{"compound": "Ru", "space_group": "P63/mmc", "system": "Ti-S pair (Ti on Ru's site and S on Ru's site), 96-site supercell, 3.26 Å apart, on lattice sites 3.79 Å apart, sharing 4 host neighbours", "method": "DFT (r2SCAN)", "change in the relaxation volume on pairing [Å³]": 0.3, "largest displacement of a host atom [Å]": 0.06, "Bader charge of Ti [e]": 1.42, "shortest Ti-Ru distance [Å]": 2.64, "displacement of Ti off the lattice site [Å]": 0.02, "Bader charge of S [e]": -0.54}